First-principles data

the reaction C2H5* → C2H4* + H* on Al-terminated D023-ZrAl3(110); rev-vdW-DF2 (remark: this method missed its lab check); activation barrier from the adsorbed reactant: 1.21 eV
Rh(100) surface carrying 3.5 adsorbed fluorine atoms per nm², with no termination before adsorption, removal of one surface atom as RhF3(g), 1.15 nm² cell; r²SCAN+rVV10 (remark: not checked against measurements; an upper bound; its electronic state is in doubt); removal energy (at the easiest site found, with any ligands taken from the surface): 6.43 eV
initially bare ZrN(100), after replacing 2.4 N per nm² by 3 Cl each, 0.84 nm² cell; r²SCAN+rVV10 (remark: from a provisional projection); mean Cl-Zr ICOHP (added Cl bonded to 4 Zr): -1.76 eV; mean Cl-Zr bond order ICOBI (added Cl bonded to 4 Zr): 0.27
freestanding (111) film of cubic-phase CeO2 (fluorite, space group Fm-3m) with a thickness of 5 cation layers, with 3 HCl taken up on each face per 51 Å² cell; r²SCAN+rVV10 (remark: not checked against measurements); mean cation Bader charge in cation layer 1 (counted from the surface, mean of both faces): 2.37 e; mean cation Bader charge in cation layer 2 (counted from the surface, mean of both faces): 2.39 e; mean cation Bader charge in cation layer 3 (counted from the surface, mean of both faces): 2.39 e
nickel monoaluminide (NiAl) [Pm-3m], free-standing 1.92 nm diameter [111] nanowire, 122 atoms per repeat, as Al61Ni61; RPBE on rescaled r²SCAN geometries (remark: this method missed its lab check on elements' work functions); work function: 4.57 eV
the reactant complex of the gas-phase protolysis PtF6 + CH3CH2OH → Pt(CH3CH2O)F5 + HF, triplet; ωB97X-D3(BJ); entropy at 298 K and 1 bar relative to the separated reactants: -134.2 J/(mol K); total Hirshfeld charge on the first reactant's atoms: -0.48 e; net spin population on the first reactant's atoms: 1.01
short-circuited TiN(111)/HfO2(001)/TiN(111) capacitor with a polar Pca2_1 film and Ti-terminated electrodes, 8 cation planes thick, rock-salt TiN strained to fit the film, abrupt single-domain model, polarization counted from cubic fluorite, with 1/2 O added and 1/2 H added for each outermost cation at its top interface, polarized away from the top interface; LDA on r²SCAN+rVV10 geometries (remark: not checked against measurements; includes any change in the interface's reconstruction); energy change from the stoichiometric interface (relative to O2 and H2 at 0 K, uncorrected): -6.31 eV per OH added
cubic scandium oxide, Mg-for-Sc substitution next to a N-for-O substitution, charge +3, C1 symmetry, local vibrational mode: the 2nd highest of 2, an asymmetric O-N-O stretch; PBEsol at r²SCAN's lattice (remark: its lab check passed, but had no case like this); harmonic wavenumber: 923 cm-1
pristine monoclinic ZrO2(-111), F atom (bonded to C; one of 2 alike) of intact adsorbed CHF3, coverage 0.75 per nm²; PBEsol ΔSCF on r²SCAN+rVV10 geometries (remark: its lab check passed, but had no case like this); core-level F 1s binding energy (from the vacuum level of the adsorbate-free surface, calibrated to one measured line): 694.02 eV
surface reaction Co(CH2CHCH2)(CO)3(ads) → Co(CH2CHCH)(CO)3(ads) + H(ads) on Co/Si-terminated CoSi(100) initially covered with CH3 at 5.1 per nm², 1.56 nm² cell; r²SCAN+rVV10//rev-vdW-DF2 (remark: the same calculation in rev-vdW-DF2 missed its lab check on clean surfaces' barriers; the slab's lower magnetic state isn't used); activation barrier from the adsorbed reactant: 0.67 eV; energy of the transition state relative to the gas-phase reactant: -0.64 eV; energy of the transition state less that on the clean surface, both relative to the gas: 1.12 eV
amorphous InZnO_x (In/Zn = 2/1), In atom (bonded to 5 O at 2.07 to 2.16 Å), defect-free, quenched sample 4; r2SCAN (remark: such values missed their lab check, which had only other elements; a learned potential made the glass); quadrupole coupling C_Q of ¹¹⁵In: 188 MHz; field-gradient asymmetry η: 0.17
Si vacancy with added 2 H near the interface of pseudomorphic Si0.75Ge0.25 on Si(001), 3.4 Å into the Si0.75Ge0.25 from interface 1; r2SCAN (remark: one site in one model; the same calculation in HSE06 missed its lab check); transition level above valence band of Si0.75Ge0.25 (0/-1): 0.48 eV